## TiMoMn4 (space group F-43m), +1.6% biaxial strain in the (001) plane
GGA-PBEsol results
volume: 12 Å³ per atom

## LaAlRu$_2$O$_6$ (space group No. 146)
SevenNet-0 (machine-learned potential) results
volume: 11 Å³ per atom

## V$_4$InAlC$_2$ (space group No. 187), P = 9 GPa
PET-OMat-S (machine-learned potential) results
volume: 12 Å³ per atom

## ordered Ge$_{0.75}$Si$_{0.25}$ (space group No. 11)
Tersoff (force field) results
volume: 22 Å³ per atom